First-principles data

Formula & Space group & Case & Theory & Work function [eV] \\
\hline
Fe2Co3Si & P-3m1 & (11-20) surface & DFT (r2SCAN) & 4.87 \\
SrPdGa₂ & Cmcm & (112) slab & DFT (r2SCAN) & 3.52 \\
cubic antiperovskite Sr₃SnO & - & (110) slab & r²SCAN+rVV10 & 1.83 \\
Tc₅Si₃ & I4/mcm & (211) slab & DFT-PBEsol & 4.78 \\
Sc₃SbTe₂ & R3̄m & (011̄2) slab & DFT-PBEsol & 3.90 \\
ZrNbN2 & P4/mmm & (100) surface & r²SCAN+rVV10 & 2.54 \\
DyPdSn & Pnma & (101) surface & DFT (r2SCAN) & 3.40 \\
WAl₅ & P6₃22 & (213̄0) slab & DFT (r2SCAN) & 4.20 \\
PtCu₆ & R3̄m & (101̄7) slab & DFT (r2SCAN) & 4.83 \\
TaGe & Cmcm & (111) slab & DFT (r2SCAN) & 4.38 \\
LaPt₃ & Pm3̄m & (221) slab & DFT (r2SCAN) & 3.89 \\
CoNi₇Si₈ & P1̄ & (010) slab, non-spin-polarized & DFT-PBEsol & 4.69 \\
Li₂PtSb & F4̄3m & (110) slab & r²SCAN+rVV10 & 4.15 \\
Pd5HgSb & P4/mmm & (100) surface & DFT (r2SCAN) & 4.66 \\
Hf₄Bi₃Te & Pmmn & (001) slab & r²SCAN+D4 & 4.36 \\
ZrTiAl & P6₃/mmc & (213̄0) slab & r²SCAN+rVV10 & 4.07 \\
Zr₃RuO & Cmcm & (010) slab & DFT (LDA) & 3.87 \\
Ti₂Mn₃Si & P6₃/mmc & (112̄0) slab & DFT (r2SCAN) & 3.81 \\
MnIrO₄ & I4₁md & (100) slab & DFT (r2SCAN) & 6.44 \\
Zr₅RuSb₃ & P6₃/mcm & (213̄0) slab & DFT-PBEsol & 3.94 \\
HfNi₃ & Pmmn & (012) slab, non-spin-polarized & r²SCAN+rVV10 & 4.15 \\
Sr₁₂CaAu₇ & R3̄ & (41̄3̄2) slab & DFT (r2SCAN) & 2.65 \\
La2C2Te & C2/c & (31-1) surface & r²SCAN+rVV10 & 2.79 \\
Zr2Ti3Ge4 & Pnma & (100) surface & DFT (r2SCAN) & 3.64 \\